C1 Ge6 Si7 (space group R3), neutral O<sub>i</sub> defect, supercell of 28 atoms
functional: r²SCAN
largest shift of a host atom: 0.514 Å

Rb2PdCl3I (space group Amm2), (110) surface, 6.2 Å film
functional: HSE
mean distance to the nearest neighbour: 2.608 Å
distance between the film's outermost nuclei: 5.707 Å
shortest distance between two atoms: 2.309 Å

AlSnS2 (space group R-3m)
functional: r²SCAN
lattice constant a: 3.474 Å
lattice constant c: 24.30 Å
density: 4.114 g/cm³
mean distance to the nearest neighbour: 2.481 Å
shortest distance between two atoms: 2.393 Å

Cl3 Cs1 K2 (010) surface (space group Immm), 9.8 Å thick film
functional: r²SCAN
surface energy: 0.11 J/m²

Ga3 Pd1 Sr2 (space group P-6m2)
functional: HSE
density of states within about 0.2 eV of the Fermi level: 0.488 states/eV per atom

Ge1 Si3 (110) surface (space group I-42d), H-terminated 15.5 Å slab
functional: HSE
calculated band gap: 1.44 eV

Cd1 Se2 Sn1 (space group P4/mmm)
functional: GGA-PBEsol
density of states within about 0.4 eV of the Fermi level: 0.193 states/eV per atom

A15 W, La<sub>W</sub> defect (12-fold site), La doping level: 12.5%
functional: WC
density of states within about 0.4 eV of the Fermi level: 0.955 states/eV per atom

Ag2 Al8 Cu3 (110) surface (space group Cmmm), 13.7 Å thick film
functional: r2SCAN+SOC
density of states within about 0.2 eV of the Fermi level: 0.308 states/eV per atom

AgCuSn (space group I4/mmm)
functional: BEEF-vdW
remark: doubtful: it includes the strain energy of another functional's geometry
formation energy: 0.11 eV per atom

Ni6 Sn1 Te2 (100) surface (space group I4mm), 3.7 Å thick film
functional: r2SCAN+SOC
calculated band gap: 0.00 eV

LaYBi (space group P4/nmm), neutral Y vacancy, 24-atom cell, from the pure elements
functional: PET-OMAD-S (machine-learned potential)
formation energy: 0.57 eV